Calculations on BaO6SrTaZr (F-43m, #216) with r2SCAN (remark: doubtful: the cell and its end members may not have kept one structure) yield an alloy formation enthalpy from the Fm-3m parent compounds Ba2ZrTaO6 and Sr2ZrTaO6 of 3.520 meV per atom.